ruthenium metal (Ru) (P6₃/mmc), (112̄8) surface, unreconstructed, vicinal to (0001) / RPBE on rescaled PBEsol geometries (remark: not checked against measurements) / work function φ: 4.30 eV [experiment: Ru (hexagonal close packed, P63/mmc): work function = 4.71 eV]